Computed values

compound	space group	functional	remark	ΔE(*O) − ΔE(*OOH) (GGA-RPBE) [eV]
SrPd4Au8	I4/mmm	RPBE	−1.84 eV on another face	-2.08